DFT results

1. RbNa₂VCl₆ [R3, #146]: r²SCAN+U+rVV10 shifted to the HSE06 gap refractive index in the long-wavelength limit 1.67, ion-clamped dielectric constant 2.79, optical constant n at 589 nm 1.70, long-wavelength Δn 0.001, birefringence Δn at 589 nm 0.000, Abbe number 28
2. Cu₃(OH)₂F₄ [P2₁/c, #14]: r²SCAN shifted to the HSE06 gap refractive index in the long-wavelength limit 1.65, ion-clamped dielectric constant 2.73, optical constant n at 589 nm 1.68, long-wavelength Δn 0.067, birefringence Δn at 589 nm 0.075, Abbe number 34
3. C₃₂H₂₈N₄NiO₈ [P-1, #2]: r²SCAN+rVV10 shifted to the HSE06 gap refractive index in the long-wavelength limit 1.74, ion-clamped dielectric constant 3.03, optical constant n at 589 nm 1.78, long-wavelength Δn 0.292, birefringence Δn at 589 nm 0.332, Abbe number 24
4. C₁₀H₁₂N₂O₃S [P-1, #2]: r²SCAN+rVV10 shifted to the HSE06 gap refractive index in the long-wavelength limit 1.87, ion-clamped dielectric constant 3.51, optical constant n at 589 nm 2.02, long-wavelength Δn 0.659, birefringence Δn at 589 nm 0.953, direct absorption edge (α = 1 μm⁻¹) 2.84 eV
5. K2LaNpO6 [Fm-3m]: r²SCAN shifted to the HSE06 gap refractive index in the long-wavelength limit 1.98, ion-clamped dielectric constant 3.93, optical constant n at 589 nm 2.05, Abbe number 20, direct absorption edge (α = 1 μm⁻¹) 4.13 eV, computed offset of the absorption onset above the band gap 0.97 eV
6. K₂Sc₂US₆ [C2/m, #12]: r²SCAN+rVV10 shifted to the HSE06 gap refractive index in the long-wavelength limit 2.16, ion-clamped dielectric constant 4.65, optical constant n at 589 nm 2.26, long-wavelength Δn 0.204, birefringence Δn at 589 nm 0.268, direct absorption edge (α = 1 μm⁻¹) 2.64 eV
7. K₂AcNpS₄ [P2/m, #10]: r²SCAN+rVV10 shifted to the HSE06 gap refractive index in the long-wavelength limit 2.17, ion-clamped dielectric constant 4.73, optical constant n at 589 nm 2.37, long-wavelength Δn 0.199, birefringence Δn at 589 nm 0.388, direct absorption edge (α = 1 μm⁻¹) 2.23 eV
8. RbAuS [Cmcm, #63]: r²SCAN+rVV10 shifted to the HSE06 gap refractive index in the long-wavelength limit 2.16, ion-clamped dielectric constant 4.67, optical constant n at 589 nm 2.27, long-wavelength Δn 0.378, birefringence Δn at 589 nm 0.450, Abbe number 14
9. CeYSe3 [Cmcm]: r²SCAN+rVV10 shifted to the HSE06 gap refractive index in the long-wavelength limit 2.57, ion-clamped dielectric constant 6.60, optical constant n at 589 nm 2.72, long-wavelength Δn 0.138, birefringence Δn at 589 nm 0.147, direct absorption edge (α = 1 μm⁻¹) 1.72 eV
10. Fr₂AgF₆ [I4/mmm, #139]: r²SCAN shifted to the HSE06 gap refractive index in the long-wavelength limit 1.69, ion-clamped dielectric constant 2.86, optical constant n at 589 nm 1.66, long-wavelength Δn 0.008, birefringence Δn at 589 nm 0.153, direct absorption edge (α = 1 μm⁻¹) 2.02 eV
11. Rb₂LiInH₆ [Fm-3m, #225]: r²SCAN shifted to the HSE06 gap refractive index in the long-wavelength limit 1.90, ion-clamped dielectric constant 3.60, optical constant n at 589 nm 1.96, direct absorption edge (α = 1 μm⁻¹) 4.42 eV, computed offset of the absorption onset above the band gap 2.38 eV, direct absorption edge (α = 10 μm⁻¹) 5.18 eV
12. Rb₂Li₃Cl₅ [Immm, #71]: r²SCAN shifted to the HSE06 gap refractive index in the long-wavelength limit 1.60, ion-clamped dielectric constant 2.55, optical constant n at 589 nm 1.61, long-wavelength Δn 0.005, birefringence Δn at 589 nm 0.005, Abbe number 51